formula; symmetry; system; method; remark; result
O in place of one N atom 0.8 Å below the N-terminated ε-TaN(10-11) surface; -; -; BEEF-vdW on rescaled rev-vdW-DF2 geometries; the same calculation in rev-vdW-DF2 missed its lab check on pure metals; "substitution energy (O taken from gaseous H2O minus H2, N returned to gaseous NH3 minus 3/2 H2) -0.29 eV; segregation energy (from the like site 4.8 Å deep, negative if this site is favored) -0.82 eV"
Ir(111) with a quarter monolayer of O adsorbed at fcc hollows in a (2×2) pattern; -; "C atom (bonded to 3 H and C; 3.7 Å above the adsorbate-free surface's top heavy atom) of intact adsorbed Ru(EtCp)2, coverage 0.98 per nm²"; r2SCAN+rVV10; partly dissociated, with a bond stretched by over 18%; "bond length C-H 1.09 Å; bond length C-C 1.53 Å"
isolated neutral O–Cl atom pair; -; lowest electronic state found, classical scattering by the repulsive part of the potential, Cl striking O at rest, by laboratory energy; scalar-relativistic r2SCAN; not checked against measurements; "nuclear stopping cross section (at 322 eV) 277 eV Å²; nuclear stopping cross section (at 965 eV) 494 eV Å²; nuclear stopping cross section (at 3216 eV) 696 eV Å²; nuclear stopping cross section (at 9647 eV) 828 eV Å²"
gaseous Mo(MeCp)2; -; name: bis(methylcyclopentadienyl)molybdenum; B2GP-PLYP-D3(BJ)//ωB97X-D3(BJ); the singlet is spin-contaminated, so the true gap is probably about twice this; electronic energy of the singlet relative to the triplet 0.26 eV
HfC; Fm-3m, no. 225; diffusion of interstitial H, no tunneling; RPBE + harmonic transition-state theory on rescaled r2SCAN geometries and vibrations; "not checked against measurements; most of the impurity would be trapped at vacancies, so a measured diffusivity would be lower"; "log10 of the diffusivity in m²/s (100 °C) -14.0; log10 of the diffusivity in m²/s (400 °C) -10.9; log10 of the diffusivity in m²/s (800 °C) -9.3; activation energy of diffusion (Arrhenius slope at 400 °C) 0.54 eV; log10 of the diffusion prefactor D0 in m²/s (400 °C) -6.9"
reaction CH3(a) → CH2(a) + H(a) on δ-Ni2Si(100), Ni termination, b < a < c axis convention; -; -; harmonic transition-state theory on RPBE//rev-vdW-DF2; the saddle has no imaginary mode on a rigid slab; "log10 of the forward rate constant in s⁻¹ (200 °C) 6.0; log10 of the forward rate constant in s⁻¹ (300 °C) 7.2; log10 of the forward rate constant in s⁻¹ (400 °C) 8.1; log10 of the backward rate constant in s⁻¹ (300 °C, per site at unit coverages) 10.4"
pristine (10-10)-oriented slab of wurtzite-phase ZnO; -; "surface Zn atom (bonded to 3 O, and to N of the adsorbate; 0.2 Å above the adsorbate-free surface's top heavy atom) beside the adsorbed product of the step SiMe3(NMe2) → SiMe3* + NMe2*, coverage 0.75 per nm²"; r2SCAN ΔSCF on r2SCAN+rVV10 geometries; "its lab check passed, but had no case like this; the product may have lower forms"; "core-level Zn 2p3/2 binding-energy shift (relative to the substrate's own line) 0.80 eV; initial-state part of the Zn 2p3/2 shift (relative to the substrate's own line) 0.77 eV; final-state (screening) part of the Zn 2p3/2 shift (relative to the substrate's own line) 0.03 eV"
Cu; Fm-3m, no. 225; freestanding 1.24 nm (111) film, 6 atomic layers, with 9 N atoms/nm² adsorbed in an ordered layer on the top face; RPBE on rescaled r2SCAN geometries; not checked against measurements; adsorption energy per N atom (against ½ N2, negative if bound, without zero-point energy) 2.22 eV
adlayer of atomic Si on Si-terminated PtSi(011) (axes b < a < c); -; 1.58 nm² cell; optB88-vdW//rev-vdW-DF2; not checked against measurements; "mean formation energy per adsorbate (0.6 per nm², against SiH4(g) and H2(g)) 0.16 eV; mean formation energy per adsorbate (10.1 per nm², against SiH4(g) and H2(g)) -0.08 eV; mean formation energy per adsorbate (12.7 per nm², against SiH4(g) and H2(g)) -0.03 eV; mean formation energy per adsorbate (15.8 per nm², against SiH4(g) and H2(g)) 0.02 eV"
non-crystalline In–Ga–Zn oxide with [In]:[Ga]:[Zn] = 2:2:1; -; "O atom (bonded to 3 In and 1 Ga; 3.89 Å from the defect) at interstitial H (charge -1; as a hydroxyl; nearest metals Ga at 2.7 Å, In at 2.7 Å, In at 2.8 Å, In at 2.9 Å and In at 3.1 Å)"; r²SCAN; "not checked against measurements; a learned potential made the glass; metals trap two of the electrons, and in HSE06 such forms are almost never as stable as charge +1; without the cell's charged background, about 0.2 eV higher per unit of positive charge; with the core hole its sign may differ"; "initial-state O 1s binding-energy shift (relative to its element's mean in the defect-free film) 0.49 eV; initial-state O 1s binding-energy shift (relative to the same atom without the defect) -0.03 eV"
melt-quenched amorphous InGaZnO4 (quench rate 270 K/ps); -; "In atom (bonded to 6 O; 3.54 Å from the defect) at interstitial H (charge -1; as a hydroxyl; nearest metals Zn at 2.6 Å, In at 2.7 Å, In at 2.7 Å, In at 2.7 Å and In at 2.9 Å)"; r²SCAN; "such values missed their lab check, which had only other elements; a learned potential made the glass; it may ionize in a larger cell; metals trap two of the electrons, and in HSE06 such forms are almost never as stable as charge +1"; "quadrupole coupling C_Q of ¹¹⁵In -97 MHz; field-gradient asymmetry η 0.34"
an intermediate of the gas-phase oxidative addition Ru(acac)2(CO) + H2 → RuH2(acac)2(CO); -; "singlet, with both the old and the new bonds; acac: acetylacetonate"; PW6B95-D3(BJ)//ωB97X-D3(BJ); not checked against measurements; enthalpy at 298 K relative to the separated reactants -41.8 kJ/mol
bare α-Al2O3(0001); -; C atom (bonded to 2 F and C, and to Al of the surface) of intact adsorbed hexafluorobutadiene, coverage 0.73 per nm²; PBEsol ΔSCF on r2SCAN+rVV10 geometries; its lab check passed, but had no case like this; core-level C 1s binding energy (from the vacuum level of the adsorbate-free surface, calibrated to one measured line) 293.03 eV
N_O defect in a-Ga-Zn-O (Ga/Zn = 1/2); -; at an O site originally bonded to Zn at 1.96 Å, Zn at 1.97 Å, Zn at 1.99 Å, Zn at 2.00 Å; r²SCAN; "a learned potential made the glass; not checked against measurements, and a related check on crystals missed; one site in one model"; "reaction energy of filling the O vacancy (negative if favourable) (from ½N2, charge 0 when empty and -1 when filled, Fermi level at the conduction band minimum) 0.21 eV; reaction energy of filling the O vacancy (negative if favourable) (from ½N2, charge +2 when empty and -1 when filled, Fermi level at the conduction band minimum) -0.16 eV"
free-standing 2H-WSe2 monolayer containing Fe_W beside V_Se; -; -; HSE06; "may be a broken-symmetry spin state; such sites, shapes and spins missed their lab check"; "net spin moment (charge +1) 1 μB; net spin moment (charge 0) 2 μB"
grain boundary diffusion of Ni in bcc W along the Σ3(111)[1-10] symmetric tilt boundary; -; -; PBEsol; the same calculation in r2SCAN missed its lab check; "migration barrier of the Ni interstitial or interstitialcy (along [1-10]) 2.64 eV; migration barrier of the Ni interstitial or interstitialcy (along [11-2]) 2.64 eV"
4H-SiC; -; V_C-V_Si, on the quasi-cubic site of C and the quasi-cubic site of Si, net spin 1 μB at charge -1 and 0 μB at charge -2, in a metastable form at charge -2; HISS + one-dimensional multiphonon theory with HSE06 coupling; such values missed their lab check badly, and real capture can be far faster; direct multiphonon capture cross-section at 300 K (electron capture at charge -1) 9.7e-19 cm²
amorphous In-Ga-Zn oxide (In:Ga:Zn = 1:3:6); -; "Zn atom (neighbours O at 1.86, 1.91 and 1.93 Å; nearest metal Ga at 3.03 Å; 2.18 Å from the defect) at an O vacancy (charge +1; the missing O was bonded to 1 In, 2 Ga and 1 Zn; nearest metals Ga at 1.7 Å, Zn at 2.2 Å, In at 2.6 Å, Ga at 2.8 Å and Ga at 3.1 Å)"; LAK on r2SCAN geometries; "not checked against measurements; a learned potential made the glass; the isotropic part lacks core polarization; this form is never the stable one in HSE06"; "isotropic ⁶⁷Zn hyperfine coupling 15.1 MHz; principal ⁶⁷Zn hyperfine value (smallest in size) 11.3 MHz; principal ⁶⁷Zn hyperfine value (middle in size) 12.9 MHz; principal ⁶⁷Zn hyperfine value (largest in size) 21.2 MHz"
isolated neutral Li–C atom pair; -; lowest electronic state found, the interaction energy over the bare nuclei's repulsion; scalar-relativistic r2SCAN; not checked against measurements; "screening function (1.2 Å apart) 0.0110; screening function (1.3 Å apart) 0.00192; screening function (1.4 Å apart) -0.00518; screening function (1.5 Å apart) -0.0106"
gas-phase reaction PbH3 → PbH2 + H; -; -; ωB97M-V//PBE0-D3(BJ); -; "bond dissociation enthalpy at 298 K 138.0 kJ/mol; Gibbs energy of reaction at 298 K and 1 bar 107 kJ/mol; Gibbs energy of reaction at 500 K and 1 bar 86 kJ/mol; Gibbs energy of reaction at 700 K and 1 bar 64 kJ/mol"
initially bare NiAl(110), after adsorbing 17.3 S per nm²; -; reaction 1/2 S2(g) → S(surface), 0.92 nm² cell; r2SCAN+rVV10; "this method missed its lab check; a rebuilt layer, which a real surface needn't reach; r2SCAN+rVV10's magnetism here may be an artefact"; "mean reaction energy (from zero up to this coverage) -1.98 eV; mean reaction energy (from 13.0 per nm² up to this coverage) -1.97 eV"
the aqueous cleavage of the Si-H bond of Si(OSiH3)3-H (a cluster model of silicon's native oxide) by H2F3⁻; -; 3 further explicit waters, etchant at 1 mol/L, associative path; ωB97M-V/C-PCM//B3LYP-D4; "this method missed its lab check; the change with temperature is unreliable; B3LYP-D4 and ωB97M-V disagree, so the saddle may be misplaced"; log10 of the Eyring rate per bond in s⁻¹ (80 °C, 1 mol/L of etchant) -2.1
amorphous In-Ga-Zn oxide (In:Ga:Zn = 4:2:3); -; "O atom (bonded to 2 In, 1 Ga and 1 Zn; to 2 In and 1 Ga without the defect; 3.61 Å from the defect) at interstitial H (charge -1; as a hydroxyl; nearest metals In at 2.3 Å, In at 2.5 Å, Zn at 2.5 Å, In at 2.6 Å and In at 2.8 Å)"; HSE06 on r2SCAN geometries; "such values missed their lab check; a learned potential made the glass; metals trap two of the electrons, and in HSE06 such forms are almost never as stable as charge +1"; quadrupole coupling C_Q of ¹⁷O 2.66 MHz
Ru(0001) with a quarter monolayer of atomic oxygen adsorbed at hcp hollows in a (2×2) arrangement; -; "surface Ru atom (bonded to O and 9 Ru, and to N of the adsorbate; 0.9 Å below the adsorbate-free surface's top heavy atom) beside intact adsorbed ZrCp(NMe2)3, coverage 0.99 per nm²"; RPBE ΔSCF on r2SCAN+rVV10 geometries; its lab check passed, but had no case like this; "core-level Ru 3d5/2 binding energy (from the Fermi level, calibrated to one measured line) 280.13 eV; core-level Ru 3d5/2 binding-energy shift (relative to the substrate's own line) 0.13 eV"